DFT results

Calculations on CsK2CeCl6 in R3 with MACE-MPA-0 (machine-learned potential) yield a softest optical mode frequency at q = 0 (negative if unstable) of 33.75 cm^-1.
Calculations on Ta2V3Cu in R-3m with r2SCAN yield a softest optical mode frequency at q = 0 (negative if unstable) of 126.3 cm^-1.
Calculations on Ru2Ge3 in P-4c2 (at 12 GPa) with PBEsol yield a softest optical mode frequency at q = 0 (negative if unstable) of 10.27 cm^-1.
Calculations on Mg2Al2S3Te2 in P-3m1 with vdW-DF-cx yield a softest optical mode frequency at q = 0 (negative if unstable) of 32.10 cm^-1.
Calculations on In2Ga3SbAs4 in R3m with r2SCAN yield a softest optical mode frequency at q = 0 (negative if unstable) of 30.90 cm^-1.
With r2SCAN, we obtain for Na8SF6 in R-3 a softest optical mode frequency at q = 0 (negative if unstable) of 66.56 cm^-1.
With r2SCAN, we obtain for NaLaHgBr6 in P312 (at 1 GPa) a softest optical mode frequency at q = 0 (negative if unstable) of 18.41 cm^-1.
With HSE06, we obtain for Ba2Mg3Al in R-3m a softest optical mode frequency at q = 0 (negative if unstable) of 81.12 cm^-1.
Calculations on Mg2CdI6 in C2/m with r2SCAN+D3(BJ) yield a softest optical mode frequency at q = 0 (negative if unstable) of 37.39 cm^-1.
Calculations on AuGaS2 in P42/m (in the AuAlS2 lattice) with PBEsol yield a softest optical mode frequency at q = 0 (negative if unstable) of 48.41 cm^-1, an average high-frequency dielectric constant of 5.345, a directionally averaged long-wavelength refractive index of 2.312 and a birefringence (ne − no) of 0.158.
Calculations on RhO2F6 in P-1 (at 8 GPa) with r2SCAN+D3(BJ) yield a softest optical mode frequency at q = 0 (negative if unstable) of 104.2 cm^-1.
Calculations on Ge4SSe3 in R-3m with PET-MAD-S 1.6 (machine-learned potential) yield a softest optical mode frequency at q = 0 (negative if unstable) of -117.6 cm^-1.
Calculations on CsRbMg2Sb2 in P4mm with PET-MAD-S 1.6 (machine-learned potential) yield a softest optical mode frequency at q = 0 (negative if unstable) of 57.56 cm^-1, a κl,avg (300 K) of 2.077 W m⁻¹ K⁻¹, a phonon thermal conductivity κph in the plane normal to c at 300 K of 2.738 W m⁻¹ K⁻¹, a κph ∥ c at 300 K of 0.754 W m⁻¹ K⁻¹ and a directionally averaged lattice thermal conductivity at 300 K without isotope scattering of 2.102 W m⁻¹ K⁻¹.
With r2SCAN, we obtain for Cs2NaInH6 in Fm-3m (at 4.5 GPa) a softest optical mode frequency at q = 0 (negative if unstable) of 90.99 cm^-1, an average high-frequency dielectric constant of 3.870, a directionally averaged long-wavelength refractive index of 1.967 and a birefringence (ne − no) of 0.000.
With rVV10, we obtain for 2H-NbSe2 ((0001) plane strained biaxially by +4.5%, remaining dimensions unchanged) a softest optical mode frequency at q = 0 (negative if unstable) of 12.63 cm^-1.
Calculations on Pb4CGe3 in P-4m2 (under biaxial strain of +1.5% in the (001) plane) with HSE06 yield a softest optical mode frequency at q = 0 (negative if unstable) of 30.27 cm^-1.
With r2SCAN, we obtain for BaTiAs2O8 in P-3m1 a softest optical mode frequency at q = 0 (negative if unstable) of -100.1 cm^-1.
Calculations on V6MoRh in Cmmm with HSE06 yield a softest optical mode frequency at q = 0 (negative if unstable) of 188.1 cm^-1.
With r2SCAN, we obtain for CsVP2 in Fd-3m a softest optical mode frequency at q = 0 (negative if unstable) of 33.78 cm^-1.
With Stillinger-Weber (force field), we obtain for ZnHg3S3Se in R3m a softest optical mode frequency at q = 0 (negative if unstable) of 37.84 cm^-1.
With MACE-MPA-0+D3(BJ) (machine-learned potential), we obtain for In4AsPSb2 in I-4 (+2% strain along [001], no Poisson relaxation) a softest optical mode frequency at q = 0 (negative if unstable) of 43.39 cm^-1.
With PBEsol, we obtain for Cd2Zn3S2Se3 in Imm2 (ε_[010] = -2.25%, uniaxial) a softest optical mode frequency at q = 0 (negative if unstable) of 32.43 cm^-1.
With PBEsol, we obtain for WNi2Al3 in P4/mmm a softest optical mode frequency at q = 0 (negative if unstable) of 93.08 cm^-1.
Calculations on HfZrCuZn in P4mm with PET-OMat-S (machine-learned potential) yield a softest optical mode frequency at q = 0 (negative if unstable) of 102.5 cm^-1.